{"formula": "polar orthorhombic (Pca21) ZrO2 with Al on 12.5% of the cation sites and compensating vacancies on 3.12% of the O sites", "case": "(111) film at 0% biaxial strain, one quasi-random Zr28Al4O62 cell", "xc": "GGA-PBEsol", "remark": "not checked against measurements; the polar phase is strongly distorted", "calculated bandgap energy (counting any defect levels) [eV]": 3.7}
{"formula": "polar orthorhombic (Pca21) ZrO2 with Al on 6.25% of the cation sites and Ta on 6.25% of the cation sites", "case": "(001) film at 0% biaxial strain, one quasi-random Zr28Al2Ta2O64 cell, uniform polarization reversal through the tetragonal structure", "xc": "HSE06 on r2SCAN+rVV10 geometries", "calculated bandgap energy (at the transition state) [eV]": 5.5}
{"formula": "Hf0.5Zr0.5O2 in the monoclinic P21/c structure, Si content 6.25% of cation sites, uncompensated oxygen-vacancy content 1.56% of oxygen sites", "case": "stress-free, one quasi-random Hf15Zr15Si2O63 cell", "xc": "DFT-LDA", "remark": "not checked against measurements", "calculated bandgap energy (counting any defect levels) [eV]": 2.4}
{"formula": "O-deficient nonpolar orthorhombic HfO2 (Pbcn) with uncompensated vacancies on 3.12% of the O sites", "case": "clamped to the polar phase's (111) plane at +2% biaxial strain, in its own lowest orientation, Hf32O62 cell", "xc": "GGA-PBEsol", "remark": "not checked against measurements", "calculated bandgap energy (counting any defect levels) [eV]": 1.1}